crystal; symmetry; method; remark; 33 component of the linear electro-optic tensor r [pm/V]; 21 component of the linear electro-optic tensor r [pm/V]; 62 component of the linear electro-optic tensor r [pm/V]; 23 component of the linear electro-optic tensor r [pm/V]; 11 component of the linear electro-optic tensor r [pm/V]; 51 component of the linear electro-optic tensor r [pm/V]
Mg2HgSe3; Cc; r2SCAN and r2SCAN+rVV10; signs depend on the cell's orientation; 8.20; 4.76; 3.96; -3.67; -3.42; -3.08